Simulation summary

L12 ScIr₃ was studied in TM, where its volume per atom equals 14.9 Å3/atom.

Within r2SCAN+rVV10+SOC, MoS₂ (space group Pa3̄) (at 2 GPa) is found to have a net magnetic moment μ of 0.67 Bohr magnetons per atom.

Within MACE-MPA-0 (machine-learned potential), SrRuCoO6 (space group P-31m) is found to have a maximum zone-centre phonon frequency ω_max of the modelled cell of 559.9 1/cm and a ΔE relative to the P312 configuration of 68.11 meV per atom.

Within PET-OMat-S (machine-learned potential), Lu2Mo2C3 (space group C2/m) (-0.75% biaxial strain in the (001) plane) is found to have a volume per atom of 14.1 Å3/atom.

Ni₃Cu₆Sn₂Bi (space group P3m1) was studied in rVV10, where its density of states within about 0.4 eV of the Fermi energy equals 0.406 states/eV per atom.

NiAu₅Ag₂ (space group I4/mmm) was studied in DFT-PBEsol, where its compression modulus equals 163 GPa.

Within hybrid DFT (HSE06), Zr₃NbMg₂C₂ (space group P3m1) (remark: without LO-TO splitting) is found to have a highest phonon wavenumber at q = 0 (without LO–TO splitting) of 601 1/cm.

Within hybrid DFT (HSE06), Sn₂W₂S₃Se₅ (space group P3m1) (remark: doubtful: it includes the strain energy of another functional's geometry) is found to have an E_form of -0.26 eV atom⁻¹.

TaMn₂Ga (space group P4/mmm) (+3.6% (001) biaxial strain, out-of-plane dimension fixed) was studied in PBEsol+SOC, where its density of states within about 0.2 eV of the Fermi energy equals 0.708 states/eV per atom, its largest atomic spin magnetic moment equals 1.344 μB and its maximum absolute local orbital moment equals 0.046 μB.

Within SG4, MgHg4Zn2S7 (space group Imm2) is found to have an E_form of -0.46 eV atom⁻¹.

Within r2SCAN+rVV10, ordered Sn₀.₃₇₅Si₀.₆₂₅C (space group P3m1) (at 1.5 GPa) is found to have a density of states within about 0.4 eV of the Fermi energy of 0.170 states/eV per atom.

Hf₃Ta₄TiSi₄ (space group Amm2) (ε_biax = +1% in the (001) plane) was studied in DFT (r2SCAN), where its volume per atom equals 17.0 Å3/atom.